Computed values

HISS predicts that Re on Al's site in α-Al2O3 [R-3c] (net spin 2 μB at charge +2 and 3 μB at charge +1) (remark: this method missed its lab check) has a trap level E_t − E_v (2+/+) of 2.36 eV and a trap depth E_c − E_t (2+/+) of 7.08 eV.
DD-RSH-CAM predicts that Au_i in AlInP2 [P-4m2] (remark: a lower state may be missing; spin-orbit coupling matters here, and is left out; less sure for a partly filled d or f shell; a charge may not be stable; this method missed its lab check) has a trap level E_t − E_v (+/0) of 1.72 eV, a trap depth E_c − E_t (+/0) of 0.66 eV, a trap level E_t − E_v (0/-) of 1.79 eV and a trap depth E_c − E_t (0/-) of 0.58 eV.
HSE06 gives the (Li_Ga–S_N) defect complex in GaN (global-minimum configuration found for each charge state) (remark: its two charges lie on unlike sites or axes; not checked against measurements) a trap level E_t − E_v (0/-) of 0.82 eV, a shift per unit pressure of the (0/-1) defect level measured from the valence band edge, E_T − E_V of -7 meV/GPa and a d[E_C − ε(0/-1)]/dP of 45 meV/GPa.
DD-r²SCAN gives interstitial N in HfZrO4 [Pc] (net spin 0 μB at charge +5 and 1 μB at charge +4, in a metastable form at charge +4) (remark: one charge is never the lowest (negative U); an unsure charge correction; a lower structure may be missing) a trap level E_t − E_v (5+/4+) of 1.16 eV and a trap depth E_c − E_t (5+/4+) of 5.17 eV.